Computed values

Formula  Space group  System  Functional  Remark  net moment change per monovacancy (ΔM_vac) [μB]
InAsSe  Pm  neutral vacancy on the Se sublattice  r2SCAN+rVV10  -  0.00
NdNiGe2  Cmcm  neutral vacancy on the Ni sublattice  r2SCAN meta-GGA  4f moments left out  0.00
La2ScGaO6  P21/c  neutral vacancy on the O sublattice  r2SCAN meta-GGA  -  0.00
Ba4CoRe2O12  R-3m  neutral vacancy on the O sublattice  r2SCAN meta-GGA  -  -2
K2Mg2Si2O7  P-31m  neutral Si vacancy  r2SCAN meta-GGA  -  0.00
BaGa2SiS6  P1  neutral vacancy on the S sublattice  r2SCAN meta-GGA  -  0.00
Ag2HgSiSe2S2  C2  neutral Ag vacancy  r2SCAN meta-GGA  -  0.00
In2TeS4  I4/m  neutral vacancy on the In sublattice  r2SCAN+rVV10  -  1
AgZn2InS4  I-4  neutral vacancy on the Zn sublattice  r2SCAN meta-GGA  -  0.00
SrV4O9  P4/n  neutral V vacancy  r2SCAN+U  -  1
AgAlTeS  Cc  neutral vacancy on the Ag sublattice  r2SCAN+rVV10  -  0.00
CuBeGaSe3  Cc  neutral vacancy on the Cu sublattice  r2SCAN meta-GGA  -  0.00
AgZn3InS5  P1  neutral vacancy on the Zn sublattice  r2SCAN meta-GGA  -  0.00
ScTaO4 (scandium tantalate)  Pbcn  neutral vacancy on the O sublattice  r2SCAN meta-GGA  -  0.00
KBiS2  R-3m  neutral Bi vacancy  r2SCAN+rVV10  -  1
GdYO2  P63/mmc  neutral vacancy on the O sublattice  r2SCAN meta-GGA  -  1.57